Simulation summary

With DFT-HSE06, we obtain for orthorhombic Sr2CoO3 (space group Immm, orthorhombic) a formation energy of -2.32 eV/atom.